Computed values

Au2Ga2Se3S (Pm) was studied in HSE06+D3, where its theoretical density equals 6.628 g cm⁻³, its mean nearest-neighbour distance equals 2.370 Å, its cell parameter a equals 4.792 Å, its unit cell dimension b equals 6.268 Å, its lattice parameter c equals 6.695 Å and its interaxial angle β in the conventional cell equals 91.44 °. AlAs (P42/mnm) (ε_[110] = -1.2%, uniaxial) was studied in PET-OMat-S (machine-learned potential), where its strain energy equals 0.803 meV atom⁻¹ and its uniaxial stress (tension positive) equals -0.851 GPa. Ba2PtCu (Amm2) was studied in r2SCAN meta-GGA, where its average DOS within approximately ±0.2 eV of the Fermi level equals 0.646 states/eV per atom, its ⟨vF⟩ equals 4.241 10⁵ m/s, its Voigt–Reuss–Hill shear modulus equals 14.55 GPa, its isotropic Young's modulus in the Voigt–Reuss–Hill (VRH) scheme equals 37.61 GPa, its νH equals 0.292 and its polycrystalline longitudinal sound velocity equals 2.624 km s⁻¹. KLi2SbSe2S2 (Fmm2) was studied in r2SCAN+D3(BJ), where its atomic volume equals 24.9 Å^3/atom. Within Stillinger-Weber (force field), cinnabar CdTe (P3121) (+2.4% biaxial strain in the (10-10) plane) is found to have a strain energy of 4.421 meV atom⁻¹ and an average in-plane stress (tensile positive) of 0.926 GPa. Within rVV10, Hf2SnZrSe8 (P3m1) is found to have an atomic volume of 26.2 Å^3/atom. Mg2CdHgSe4 (Pm) was studied in DFT (PBEsol), where its ⟨dNN⟩ (Se site, 4-fold coordination) equals 2.638 Å. Within WC, Sc4PSe3 (Pm-3m) (biaxial ε∥ = -1%, (111) plane) is found to have an atomic volume of 19.0 Å^3/atom. Sc3SbSe2Te4 (R3m) was studied in rVV10, where its direction-averaged hole mass mh (harmonic mean) equals 0.539 m_e. Ge3Si (P3m1) (-1% biaxial strain in the (0001) plane) was studied in Tersoff (force field), where its strain energy equals 2.687 meV atom⁻¹ and its average in-plane stress (tensile positive) equals -1.992 GPa. Within HSE12s, Tl2PtF6 (Fm-3m) (using the Cs2PtF6 cell parameters) is found to have a calculated VBM–CBM gap of 4.96 eV. Nb4Si3GeS4 (I-42m) was studied in r2SCAN+D3(BJ), where its frequency of the lowest Γ-point optical mode (negative values denote imaginary frequencies) equals 102.8 cm-1.